{"compound": "Al2 In5 Sb7", "space_group": "I-4m2", "method": "PET-OMat-S (machine-learned potential)", "bulk modulus B [GPa]": 40}
{"compound": "As1 Cd1 Se1 Y1", "space_group": "R3m", "method": "DFT-PBEsol", "bulk modulus B [GPa]": 48}
{"compound": "Pd4 W1", "space_group": "I4/mmm", "method": "DFT-PBEsol", "bulk modulus B [GPa]": 224}
{"compound": "MgLaPt2Al2", "space_group": "P-3m1", "method": "SevenNet-l3i5 (machine-learned potential)", "bulk modulus B [GPa]": 89}
{"compound": "Bi1 I6 In1 Na2", "space_group": "R3", "method": "DFT-PBEsol", "bulk modulus B [GPa]": 14}
{"compound": "NaRbK2OI2", "space_group": "I4mm", "method": "DFT-PBEsol", "bulk modulus B [GPa]": 15}
{"compound": "Cu3 S2 Te2 V1", "space_group": "Cmm2", "method": "DFT-r2SCAN", "bulk modulus B [GPa]": 41}
{"compound": "ZrZnCoAl", "space_group": "F-43m", "method": "DFT-PBEsol", "bulk modulus B [GPa]": 149}
{"compound": "Ag4 Al4 O3 S5", "space_group": "P1", "method": "DFT-PBEsol", "bulk modulus B [GPa]": 62}
{"compound": "Hg1 Mg2 Te5 Zn2", "space_group": "R3m", "method": "DFT-PBEsol", "bulk modulus B [GPa]": 42}
{"compound": "Au4 Ge3 Sc4 Sn1", "space_group": "P-43m", "method": "PET-OMat-S (machine-learned potential)", "bulk modulus B [GPa]": 91}
{"compound": "Au6 Ge1 Rb2 Si1", "space_group": "R3m", "method": "PET-OMat-S (machine-learned potential)", "bulk modulus B [GPa]": 55}